{"formula": "reaction Hf(N(CH3)2)3(Cp)* → Hf(cyclo[CCHCHCHCH])(N(CH3)2)3* + H* on Si-terminated HfSi(210) (axes b < c < a)", "xc": "RPBE//rev-vdW-DF2", "energy of the transition state relative to the gas-phase reactant [eV]": 1.69}
{"formula": "HfZrO4", "sg": "Pc", "case": "La on Hf's site next to W on Hf's site, polar orthorhombic phase, Hf and Zr in alternate (001) planes, charge -2, spin 3/2, about C1 symmetry, nucleus: Hf with 7 O at 2.03 to 2.28 Å, 3.78 Å from the atom with the most spin", "xc": "r2SCAN on HSE06 geometries", "net spin on the atom (in its Voronoi cell) [electrons]": 0.010}